H/Cl-terminated Si(111) (H:Cl = 2:1, ε = −1%)
functional: VASP (PBE)
grafting reaction energy: -0.220 eV per site
EA: 4.63 eV